First-principles data

PBE0-D3(BJ)//ωB97X-D3(BJ) run on gas-phase dissociative electron attachment e⁻ + Hf(NMe2)3(OAc) → Hf(NMe2)3⁻ + OAc (remark: not checked against measurements) finished: thermochemical threshold at 0 K = 5.50 eV
r2SCAN meta-GGA run on SnO2 (P42/mnm), cleavage along the (100) plane, rutile-type (remark: this method missed its lab check; leaves out plastic flow and lattice trapping) finished: minimum Griffith mode-I fracture toughness over crack-front directions = 0.82 MPa m^0.5, mode I critical stress intensity factor from the Griffith criterion, maximized over crack-front directions = 0.84 MPa m^0.5